Calculated properties

## non-crystalline InGaZnO4 formed by cooling at 3 kelvin per picosecond, O atom (bonded to 2 Ga and 1 Zn; 3.70 Å from the defect) at interstitial H (charge -1; as a hydroxyl; nearest metals Ga at 2.2 Å, In at 2.5 Å, Zn at 2.6 Å, Ga at 2.7 Å and Ga at 2.8 Å)
r²SCAN results
remark: such values missed their lab check; a learned potential made the glass; it may ionize in a larger cell; metals trap two of the electrons, and in HSE06 such forms are almost never as stable as charge +1; includes a lasting rearrangement of the glass
¹⁷O quadrupole coupling C_Q (eQV_zz/h): 4.67 MHz
EFG asymmetry parameter η: 0.63